Within LDA, AlCu2S3SeTl [P1, #1] (remark: doubtful: the gap is so narrow that the bands may be crossed or inverted) is found to have a calculated bandgap energy of 0.12 eV.